HgZnS2 [#31]; GGA-PBEsol; volume per atom: 22.0 Å3/atom
In2SnPb [#119]; r²SCAN (remark: without LO-TO splitting); top zone-centre optical mode: 97 cm⁻¹
Ga2SbN2As [P3m1]; SOGGA; bulk modulus: 94 GPa
KNaO6At2 [#146]; GGA-PBEsol; formation enthalpy: -1.02 eV/atom
Sr6Ag3Al2Sn [#5]; r²SCAN; volume per atom: 33.2 Å3/atom
WO3 [P-421m], -0.75% biaxial strain in the (100) plane; r2SCAN+rVV10; half-trace of the in-plane stress tensor (compression negative): -0.340 GPa
YTiBr6 [R3]; r2SCAN+D3(BJ); mass density: 4.120 g/cc; mean distance to the closest neighbouring atom: 2.617 angstrom; lattice parameter a: 6.770 angstrom; c: 18.77 angstrom; Y–neighbour distance averaged over the 6 closest atoms: 2.786 angstrom; Ti–neighbour distance averaged over the 6 closest atoms: 2.593 angstrom
FePt2Ni [#123]; HSE; DOS near EF (about ±0.2 eV): 0.246 states/eV per atom; spin polarisation in the vicinity of the Fermi level: -36.53 %; maximum local spin moment: 3.751 μB